bare monoclinic HfO2(001), surface Hf atom (bonded to 4 O and 2 H, and to Si of the adsorbate; 0.8 Å below the adsorbate-free surface's top heavy atom) beside intact adsorbed trisilylamine, coverage 0.95 per nm² by HSE06 ΔSCF on r2SCAN+rVV10 geometries (remark: its lab check passed, but had no case like this; the surface is metastable, as it has a lower form; its calibration, in a metal, may not carry over; at best metastable, as a reacted form is lower; a bond of the surface opens; less sure for a transition metal in a compound) → Hf 4f7/2 binding energy (referenced to the vacuum level of the adsorbate-free surface, calibrated to one measured line) 21.96 eV